First-principles data

According to PET-OMat-S (machine-learned potential), PdAuAgIn (space group Pmmm) has a mean atomic volume of 17.9 Å³ per atom.